Compound & Symmetry & Method & Remark & Volume [Å3/atom] \\
\hline
La2Pt2CuAuZn4 & P-4m2 & PET-OMAD-S (machine-learned potential) & doubtful: it relaxed to a cell whose proportions differ from the given one's by over 8% & 19 \\